Computed values

## a-Al2O3 with a surface OH coverage of 7.2 per nm², reaction [C11H19O2]* + Mo(CO)6 → [C11H19O2]Mo(CO)5* + CO at a full inhibitor layer of 2,2,6,6-tetramethyl-3,5-heptanedione (enol) (bound by Hthd + OH* → C11H19O2* + H2O; 1.8 per nm²), at a gas pressure of 10 Pa, in a 1.11 nm² simulation cell
transition-state theory on ωB97M-V//r2SCAN+rVV10 results
remark: not checked against measurements; one patch of a glass that a learned potential made; the slab has a lower form; with estimated vibrations
Arrhenius activation energy of the surface reaction starting from the adsorbed state at 250 °C: 1.94 eV
log10 k_fwd (k_fwd in s⁻¹, adsorbed reactant) at 250 °C: -6.4
log10(k_rev/s⁻¹) at 250 °C: 6.5
log10 of the reactive sticking probability at 250 °C: -19.5

## metathesis reaction Al(CH3)2Cl + BH3 → AlH(CH3)Cl + BH2CH3 in the gas phase
ωB97X-D3(BJ) results
d(Al–H) of the new bond in the first product: 1.58 Å
BO_Mayer(Al–H) of the new bond in product 1: 0.95
Hirshfeld atomic charge of aluminum in product 1: 0.55 e
length of the new boron–carbon bond in the second reaction product: 1.56 Å
Mayer bond index for the B-C bond formed in the second product: 1.16
Hirshfeld charge on B in the second product: 0.18 e

## 4H-SiC(0001), with one OH on each top Si atom, Zr atom (in C8H26N4Zr; bonded to 4 N, and to 3 O of the surface) of reacted Zr(NMe2)4 (turned into C8H26N4Zr (with H2 from the slab, on O)), coverage 1.02 per nm²
r2SCAN on r2SCAN+rVV10 geometries results
remark: an idealized termination; other products may be lower
net Bader charge of the zirconium atom in the ground state: 2.51 e
final-state partial charge on Zr from Bader analysis, including the charge of the core hole: 2.44 e
adsorbate Bader electron gain in the core-hole state (overstates charge transfer): 0.30

## low-density amorphous structure of InGaZnO4 at 5.53 grams per cubic centimetre, In atom (bonded to 5 O at 2.01 to 2.28 Å), pristine, quenched model 4
LAK on r2SCAN geometries results
remark: such values missed their lab check, which had only other elements; a learned potential made the glass
¹¹⁵In quadrupole coupling C_Q (eQV_zz/h): 310 MHz

## the gas-phase dissociative ionization e⁻ + VOF3 → VOF2 + F⁺ + 2 e⁻
r2SCAN-D4//ωB97X-D3(BJ) results
remark: not checked against measurements
E_th (thermochemical, 0 K): 22.89 eV

## boron nitride (BN) (F-43m), 1/6[11-2](111) slip, slip between the narrowly spaced planes (glide set), biaxial in-plane strain of −2%
LDA on r2SCAN geometries results
remark: not checked against measurements
unstable SFE with out-of-plane relaxation only: 4338 mJ/m²
generalized stacking fault energy (GSFE) at the end of the slip path, relaxed only normal to the fault plane: 132 mJ/m²

## amorphous phase of In-Ga-Zn-O with 4:2:3 cation stoichiometry, O atom (bonded to 2 In and 2 Zn; 3.50 Å from the defect) at an O vacancy (charge +2; the missing O was bonded to 2 In and 1 Zn; nearest metals Zn at 2.0 Å, In at 2.4 Å, In at 2.6 Å, In at 3.1 Å and Zn at 3.1 Å)
r2SCAN results
remark: such values missed their lab check; a learned potential made the glass
nuclear quadrupole coupling constant C_Q of ¹⁷O: 2.25 MHz
quadrupolar asymmetry: 0.72

## HCl on an otherwise clean W(110) surface, molecularly adsorbed at 0.88 per nm²
rev-vdW-DF2 results
remark: the same calculation in r2SCAN+rVV10 missed its lab check; at best metastable, as a reacted form is lower in r2SCAN+rVV10
E_ads (negative for stable adsorption): -0.34 eV